Simulation summary

Task: estimate the r2SCAN+rVV10//rev-vdW-DF2 result for the transfer of one oxygen atom from HCOOH* to the surface, leaving CHOH*, on Ru(0001) initially covered with 1.9 EtCp groups/nm² (periodic surface cell of 1.59 square nanometres) (remark: the same calculation in rev-vdW-DF2 missed its lab check on clean surfaces' barriers; the clean surface's cell may differ in width).
Answer: transition-state energy relative to that on the clean surface, both referenced to the gas phase 0.25 eV